Calculations on a (103)-oriented surface of CaFe2Si2 (I4/mmm) (top layer Fe, then Si) with r2SCAN yield a tensile surface stress averaged over directions of -0.2 N/m.
Calculations on a (103)-oriented surface of Tb2BiO2 (I4/mmm) (top layer O, then Tb2Bi) with r2SCAN yield a tensile surface stress averaged over directions of 1.8 N/m.
With r2SCAN+rVV10, we obtain for a (40-1)-oriented surface of Nb2PdSe2S4 (C2/m) (top layer S, then S, Nb, Se and Pd) a tensile surface stress averaged over directions of 0.4 N/m.
Calculations on the (110) surface of Zn3Sb2 (C2/m) (ending in Sb over Zn) with r2SCAN+rVV10 yield a tensile surface stress averaged over directions of 0.4 N/m.